First-principles data

formula, system, functional, remark, quadrupole coupling C_Q of ¹⁷O [MHz], field-gradient asymmetry η
amorphous InGaZnO4, "O atom (of a hydroxyl; neighbours In at 2.19 Å (which has 6 O), In at 2.21 Å (5 O), In at 2.30 Å (5 O); H at 0.971 Å; 0.97 Å from the defect) at an O vacancy holding two H (charge +2; as one H on metal and a hydroxyl; the missing O was bonded to 2 Ga and 1 Zn; nearest metals Ga at 2.0 Å, Zn at 2.1 Å, Ga at 2.5 Å, Ga at 3.1 Å and In at 3.4 Å)", LAK on r2SCAN geometries, such values missed their lab check; a learned potential made the glass, -6.09, 0.31